{"compound": "CoSiB2O6", "space_group": "#148", "method": "r2SCAN+U", "largest phonon frequency in the Brillouin zone [1/cm]": 1426, "highest zone-centre LO frequency [1/cm]": 1426, "first moment of the normalized phonon density of states [1/cm]": 603, "Θ_D from the first moment of the phonon DOS [K]": 1156, "largest phonon band gap [1/cm]": 249, "zero-point vibrational energy [meV/atom]": 112.1}